r2SCAN+U predicts that triclinic copper molybdenum oxide (Cu4Mo5O17) [P-1, triclinic] has a formation energy of -1.60 eV atom⁻¹.

HSE06+D3 gives orthorhombic Ba3Sc(CO3)F7 [Cmcm, orthorhombic] a formation energy of -3.61 eV atom⁻¹.

r2SCAN+rVV10 predicts that tetragonal Cd2TeS [P-4m2, tetragonal] has a formation energy of -0.61 eV atom⁻¹.

rev-vdW-DF2 gives B1 lead selenide a formation energy of -0.56 eV atom⁻¹. When it is measured, the formation enthalpy is -99.6 kJ/mol.

r²SCAN gives KBaLaWO6 [F-43m] a formation energy of -2.90 eV atom⁻¹.

r²SCAN predicts that orthorhombic magnesium mercury selenide (Mg3Hg2Se5) [Imm2, orthorhombic] has a formation energy of -0.97 eV atom⁻¹.

r²SCAN gives triclinic barium strontium niobium oxide (Ba2Sr3Nb10O30) [P1, triclinic] a formation energy of -3.10 eV atom⁻¹.

r²SCAN predicts that hexagonal zirconium aluminum carbide (Zr2Al3C4) [P6_3/mmc, hexagonal] has a formation energy of -0.61 eV atom⁻¹.